According to r2SCAN meta-GGA, tetragonal CuBi2O4(1 0 0) surface (I4/mmm, tetragonal) (3.9 Å thick) has a density of electronic states g(E) within roughly 0.2 eV on either side of the Fermi level of 0.208 states/eV per atom.